| compound | symmetry | case | theory | remark | result |
|---|---|---|---|---|---|
| reaction AlOF(g) + e⁻ → AlF⁺(g) + O(g) + 2e⁻ | - | - | CCSD(T)//ωB97X-D3(BJ) | not checked against measurements | thermochemical threshold energy at 0 K 13.81 eV |
| isolated Si adatom on Ag(111) | - | - | transition-state theory on PBEsol with r²SCAN+rVV10's prefactor | the same calculation in r2SCAN+rVV10 missed its lab check on barriers | rate per path of hopping in the easiest direction (25 °C) 9.5e+10 s⁻¹ |
| GdScO₃ with the perovskite structure | - | pseudomorphic (001) layer, in-plane strain ε_xx = ε_yy = +2%, P21/m, pseudocubic axes b ≥ a, one domain, constant-strain conditions at 0 K | DFT-PBEsol | not checked against measurements | mean static permittivity 28.0; static permittivity normal to the film 22.4; static permittivity along a 28.9; static permittivity along b 32.7; static permittivity along c 22.3 |
| amorphous TiO2 with 4.1 OH per nm² | - | H2O adsorbed on a full inhibitor layer of acetic acid (bound by AcOH + OH* → C2H3O2* + H2O; 4.1 per nm²), 1.46 nm² cell | r²SCAN+rVV10 | includes a rearrangement of the surface; one patch of a glass that a learned potential made | change in the cell's dipole moment on adsorption (positive if its positive end points outward) 0.01 e Å; zero-point correction to the adsorption energy 0.10 eV; harmonic entropy of adsorption (250 °C, 1 bar) -169 J/(mol K) |
| diffusion of the pair of substitutional S and a vacancy on Si sites along the (114)[1-10] symmetric tilt grain boundary in C11b WSi2 | - | - | DFT-PBEsol | not checked against measurements | migration barrier (along [1-10]) 1.78 eV; migration barrier (along [22-1]) 3.34 eV; migration barrier in the easiest direction minus the bulk's 0.56 eV; migration barrier in the easiest direction minus the bulk's, plus the segregation energy -2.03 eV |
| zinc blende Si₀.₅Ge₀.₅ | F4̄3m, No. 216 | Si vacancy (V_Si), an ordered alloy, charge +1, spin 1/2, about C3v symmetry, nucleus: Si with 4 Ge at 2.40 to 2.43 Å, 5.95 Å from the atom with the most spin, mean of 3 alike | hybrid DFT (HSE06) | sensitive to the k-mesh; the isotropic part lacks core polarization | isotropic ²⁹Si hyperfine coupling a -10.7 MHz; axial ²⁹Si hyperfine coupling b (A∥ = a + 2b) -3.13 MHz |
| O_3≡Si• defect near the SiO₂/Si(110) interface (model 2) | - | depth 3.5 Å in a-SiO₂ from interface 1, Fermi level at the Si valence-band maximum, referenced to H₂ molecules | DFT (r2SCAN) | one site in one model; not converged with the cell's size; not checked against measurements | formation energy from the H-passivated site (charge +1) 1.39 eV |
| V_O near the a-HfO₂/a-InGaZnO₄ interface | - | 1.0 Å into the amorphous InGaZnO4 from interface 1, total charge +2, reaction: H in the O vacancy + H on a nearby anion → the vacancy + H2 | HISS | one path at one site in one model; not checked against measurements | forward barrier 2.35 eV; reverse barrier 0.73 eV; reaction energy (final less initial state) 1.63 eV |